{"compound": "tetragonal Co₃Pt", "space_group": "I4/mmm", "system": "(100) facet, 3.6 Å thick film", "method": "MACE-MPA-0 (machine-learned potential)", "E_surf [J m-2]": 2.3}
{"compound": "rhombohedral Co₄Pd₂Ni", "space_group": "R3m", "system": "(112̄0) facet, 6.4 Å thick film", "method": "DFT (LDA)", "remark": "doubtful: it includes the strain energy of another functional's geometry", "E_surf [J m-2]": 2.6}
{"compound": "tetragonal Mo₅Al₃", "space_group": "I4/mcm", "system": "(001) facet, 11.1 Å thick film", "method": "DFT-r2SCAN", "E_surf [J m-2]": 2.5}
{"compound": "hexagonal NaBeSb", "space_group": "P6₃/mmc", "system": "(112̄0) facet, 6.2 Å thick film", "method": "SevenNet-l3i5+D3(BJ) (machine-learned potential)", "E_surf [J m-2]": 1.0}
{"compound": "tetragonal V₈Ru", "space_group": "I4/mmm", "system": "(101) facet, 11.2 Å thick film", "method": "WC", "remark": "doubtful: it includes the strain energy of another functional's geometry", "E_surf [J m-2]": 3.0}
{"compound": "monoclinic PtIn₅", "space_group": "P2₁/m", "system": "(100) facet, 12.5 Å thick film", "method": "r2SCAN+SOC", "remark": "doubtful: it includes the strain energy of another functional's geometry", "E_surf [J m-2]": 0.6}
{"compound": "Sc6IrAs2", "space_group": "P-62m", "system": "(10-10) surface, 6.3 Å film", "method": "BEEF-vdW", "remark": "doubtful: it includes the strain energy of another functional's geometry", "E_surf [J m-2]": 1.0}
{"compound": "tetragonal Rb₄OBr₂", "space_group": "I4/mmm", "system": "(100) facet, 10.8 Å thick film", "method": "SevenNet-0 (machine-learned potential)", "E_surf [J m-2]": 0.1}
{"compound": "Ca4N2ClI", "space_group": "R-3m", "system": "(11-20) surface, 7.4 Å film", "method": "DFT-HSE06", "E_surf [J m-2]": 0.7}
{"compound": "Ba2MnO4", "space_group": "I4/mmm", "system": "(001) surface, 13.1 Å film", "method": "vdW-DF-cx", "remark": "not the ground state; doubtful: it includes the strain energy of another functional's geometry", "E_surf [J m-2]": 0.5}
{"compound": "IrSi", "space_group": "P21/c", "system": "(100) surface, 16.8 Å film", "method": "optPBE-vdW", "E_surf [J m-2]": 1.7}
{"compound": "orthorhombic InGa₂Sb₃", "space_group": "C222₁", "system": "(010) facet, 9.4 Å thick film", "method": "MACE-MPA-0 (machine-learned potential)", "remark": "doubtful: the cells may differ in a second way, such as a distortion that only some of them made, so their differences needn't come from the stated change", "E_surf [J m-2]": 0.2}